Simulation summary

formula, space group, case, theory, result
InAs, F-43m, "in shear on (111) along [11-2], other stresses relaxed", DFT-r2SCAN, normal strain εn across the shear plane at γ = 42% -2.4 %
Ge, Fd-3m, "ordered alloy with Zn on 1 of 16 Ge sites, neutral Ge15Zn cell of symmetry F-43m, in shear on (111) along [11-2], other stresses relaxed", DFT-r2SCAN, normal strain εn across the shear plane at γ = 21% -0.3 %; normal strain εn across the shear plane at γ = 24.5% -0.4 %; normal strain εn across the shear plane at γ = 28% -0.5 %; normal strain εn across the shear plane at γ = 31.5% -0.5 %; normal strain εn across the shear plane at γ = 35% -0.6 %; normal strain εn across the shear plane at γ = 38.5% -1.0 %
InP, P63mc, "wurtzite structure, in shear on (10-10) along [-12-10], other stresses relaxed", DFT-r2SCAN, normal strain εn across the shear plane at γ = 1.4% 0.0 %; normal strain εn across the shear plane at γ = 3.5% 0.1 %; normal strain εn across the shear plane at γ = 7% 0.4 %; normal strain εn across the shear plane at γ = 10.5% 0.8 %; normal strain εn across the shear plane at γ = 14% 1.4 %; normal strain εn across the shear plane at γ = 17.5% 2.0 %
molybdenum silicide Mo3Si, "Pm-3n, #223", "Cr3Si-type crystal, [010] shear loading on (001), cell otherwise free to relax", DFT-r2SCAN, normal strain εn across the shear plane at γ = 1.4% 0.0 %; normal strain εn across the shear plane at γ = 3.5% 0.0 %; normal strain εn across the shear plane at γ = 7% 0.2 %; normal strain εn across the shear plane at γ = 10.5% 0.4 %; normal strain εn across the shear plane at γ = 14% 0.8 %; normal strain εn across the shear plane at γ = 17.5% 1.2 %
intermetallic TaAl3, "I4/mmm, #139", "D0₂₂ structure, equibiaxial tension in (110), normal direction relaxed", DFT-r2SCAN, out-of-plane strain at 0.8% biaxial strain -0.2 %; out-of-plane strain at 2% biaxial strain -0.6 %; out-of-plane strain at 4% biaxial strain -1.0 %; out-of-plane strain at 6% biaxial strain -1.4 %; out-of-plane strain at 8% biaxial strain -1.8 %; out-of-plane strain at 10% biaxial strain -2.2 %
Si2N2O, Cmc21, "sinoite structure, axes c < b < a, in shear on (100) along [001], other stresses relaxed", DFT-r2SCAN, normal strain εn across the shear plane at γ = 1.4% 0.0 %; normal strain εn across the shear plane at γ = 3.5% 0.0 %; normal strain εn across the shear plane at γ = 7% -0.2 %; normal strain εn across the shear plane at γ = 10.5% -0.4 %; normal strain εn across the shear plane at γ = 14% -0.6 %; normal strain εn across the shear plane at γ = 17.5% -0.9 %